Simulation summary

solid ZnO [P63mc], etch reaction ZnO(s) + 2 iPrOH(g) → Zn(OiPr)2(g) + H2O(g)
functional: rev-vdW-DF2//r2SCAN+rVV10
remark: only r2SCAN+rVV10 has a lab check's verdict
energy of the overall reaction per atom removed: 1.67 eV

loss of one H atom from adsorbed CH₃N(CH)CHCH(O)N(CH₃)CH₃ to the Co(0001) surface, leaving CH₃N(C)CHCH(O)N(CH₃)CH₃* and H*
functional: rev-vdW-DF2
C-H separation at the saddle point for the dissociating bond: 1.62 Å
ν_imag of the transition state (magnitude, slab frozen): 767 cm-1
net QTAIM charge on the adsorbate in the transition state: -1.13 e
change in forward activation energy on including zero-point energy: -0.13 eV